Calculated properties

Within r2SCAN, FeB-type HfSi in Pnma is found to have an energy of formation of -0.86 eV/atom. In experiments on it, the formation enthalpy is -0.73719 eV/atom.

TiGeO4 in I41/amd was studied in r2SCAN, where its shear modulus equals 65 GPa and its Young's modulus equals 177 GPa.

the bismuth magnesium vanadium oxide BiMg2VO6 in Pnma was studied in r2SCAN, where its energy of formation equals -2.48 eV/atom.

the hafnium ruthenium germanide HfRuGe in P-62m was studied in r2SCAN, where its density equals 12.04 g/cm³, its energy above competing phases equals 20 meV/atom, its cohesive energy equals 6.31 eV/atom and its states at Fermi level equals 0.36 per eV per atom.

the calcium copper silicide Ca2Cu2Si3 in Cmcm was studied in r2SCAN, where its shear modulus equals 58 GPa and its Young's modulus equals 141 GPa.

Within evGW0 from r2SCAN, the magnesium indium sulfide MgIn2S4 in Fd-3m is found to have a least direct gap by evGW0 of 3.25 eV.

Within linear response in r2SCAN, the erbium nickel silicide ErNi6Si4 in P-6m2 is found to have an electron-phonon coupling λ of 0.30.

Within HSE06, hexagonal YGaO3 in P63cm is found to have a calculated least direct gap of 4.77 eV, a density of 5.60 g/cm³ and an energy above competing phases of 34 meV/atom.

α-Cu3V2O8 was studied in r2SCAN+U (remark: without scattering by spins), where its lattice thermal conductivity along a at 300 K by the Boltzmann equation in r2SCAN+U equals 3.29 W/(m K), its lattice thermal conductivity along b at 300 K by the Boltzmann equation in r2SCAN+U equals 2.19 W/(m K), its lattice thermal conductivity along c at 300 K by the Boltzmann equation in r2SCAN+U equals 3.36 W/(m K), its lattice thermal conductivity in its best direction at 300 K by the Boltzmann equation in r2SCAN+U equals 4.20 W/(m K) and its mean lattice thermal conductivity with one isotope of each element at 300 K by the Boltzmann equation in r2SCAN+U equals 2.92 W/(m K).

the holmium ruthenium oxide Ho6RuO12 in R-3 was studied in r2SCAN (remark: 4f moments left out; the magnetic order is undecided), where its net moment equals 0.11 μB/atom.

The (113) surface of CaMnPF in P4/nmm was studied in r2SCAN, where its surface energy equals 1.26 J/m2.

GeSe2 in I-42d was studied in AMSET (on r2SCAN's bands), where its mobility of electrons in the photodiode equals 25.7 cm²/(V s) and its mobility of holes in the photodiode equals 26.6 cm²/(V s).

the cesium titanium sulfide Cs4Ti3S14 in C2/c was studied in r2SCAN+rVV10, where its net moment equals 0.00 μB/atom.

Within r2SCAN, the (110) face of copper cadmium aluminum sulfide CuCdAlS3 in C2221 is found to have an ionization energy of 5.33 eV.

Within Boltzmann equation in r2SCAN+U, with Ni's mass set to 235, Ni2Ge3O8 in C2/m (temperature: 300, grain: 50, mass of: Ni, mass: 235.0) is found to have a mean width of the phonons, as a share of their frequency, at 300 K by the Boltzmann equation in r2SCAN+U, with one element's mass changed of 1.36 %, a share of the lattice thermal conductivity that is tunnelling between modes at 300 K by the Boltzmann equation in r2SCAN+U, with one element's mass changed of 2.40 %, a share of the heat-carrying phonons' scattering that is by four-phonon collisions at 300 K by the Boltzmann equation in r2SCAN+U, with one element's mass changed of 3.5 % and a free path beyond which half of the heat is carried at 300 K by the Boltzmann equation in r2SCAN+U, with one element's mass changed of 135.8 nm.

Ba3AlP3 in Cmce was studied in r2SCAN+rVV10, where its bulk modulus equals 45 GPa.